We ran PBE on a neutral ruthenium-site vacancy in orthorhombic RuNbO4 (Cmmm) (24-atom cell, from the pure elements) (remark: doubtful: it includes the strain energy of another functional's geometry) and found that its defect formation energy is 0.59 eV. We ran SevenNet-0 (machine-learned potential) on trigonal Pb2SnS2Se (P3m1) (remark: without LO-TO splitting) and found that its top optical phonon is 217 cm-1. When a neutral carbon-site vacancy in monoclinic BaC2N2S2 (C2/c) (28-atom cell) is calculated with rSCAN, the net spin moment of the cell is 2 μB and the largest spin moment on one atom is 0.740 μB. We ran PBEsol on a neutral yttrium-site vacancy in tetragonal YScN2 (P4/mmm) (32-atom cell, from the pure elements) (remark: doubtful) and found that its defect formation energy is 9.23 eV. When the (11-20) facet of trigonal SrZn2Sb2 (P-3m1) (4.5 Å film) is calculated with PBEsol, the surface energy is 0.47 J/m2. When cubic La3Ga (Pm-3m) is calculated with PBE, the volume is 30.4 Å³/atom. We ran LDA on the (010) surface of orthorhombic TiNiSi (Pnma) (3.6 Å film) and found that its density of states within about 0.2 eV of the Fermi level is 0.895 states/eV per atom. When tetragonal In4AlP2As3 (I-4m2) is calculated with vdW-DF-cx, the calculated band gap is 0.50 eV. When RhAuPb4 (I422) is calculated with PBE+rVV10L, the density of states within about 0.4 eV of the Fermi level is 0.499 states/eV per atom. We ran r2SCAN on cubic In4SbAs3 (P-43m) and found that its volume is 30.2 Å³/atom. When the (100) facet of orthorhombic Ti2Pt2AlAs (Pmn21) (7.7 Å film) is calculated with PBEsol, the surface energy is 1.98 J/m2. When orthorhombic TiGeSi (Imm2) is calculated with LDA (remark: doubtful: it includes the strain energy of another functional's geometry), the energy of formation is -0.39 eV/atom. We ran PBEsol on cadmium substituting for indium in triclinic InGaAl2Sb4 (P1) (1 in 4) and found that its lattice constant a is 4.382 Å, its lattice constant b is 7.628 Å, its lattice constant c is 7.667 Å, its mean distance from the doped site to its 4 nearest neighbours is 2.759 Å and its change in volume per atom is -0.401 %. We ran PBEsol on a two-dimensional structure of InSb3Se3TeS2 (remark: doubtful) and found that its ionization energy is 5.34 eV. When cobalt substituting for iron in a sheet of H2FeO2 (1 in 7) is calculated with HSE03 (remark: doubtful: the result may owe much to the strain of another method's geometry), the calculated widest gap near the Fermi level is 1.090 eV and the calculated gap between filled and empty levels is 1.090 eV. When the (11-20) facet of hexagonal WSi2 (P6222) (9.9 Å film) is calculated with HSEsol, the calculated band gap is 0.00 eV. As measured, WSi2 (hexagonal, P6222) has a band gap of 0.4 eV (film, thermal gap from intrinsic region above 800 K, metastable phase, sheet resistivity vs temperature).